Computed values

Crystal	Case	Functional	d(Sc–N) for the bond to the leaving group [Å]	Sc–F distance to the incoming group [Å]	new bond–leaving group bond angle [degrees]
the intermediate in the aqueous cleavage of the Sc-N bond of ScCl2(H2O)-NHSc(OH)2(H2O) (a cluster model of ScN) by HF	3 further explicit waters, etchant at 1 mol/L, a path on which the metal first binds the new group; at this point: with the bond whole and a new group other than water on the metal	B3LYP-D4/C-PCM	2.173	1.981	98